{"compound": "rock-salt TaC", "space_group": "Fm-3m", "method": "DFT-r2SCAN", "E_surf for the lowest-energy termination of the most easily formed face [J m-2]": 1.61, "work function of the most stable termination of the lowest-energy surface [eV]": 3.58}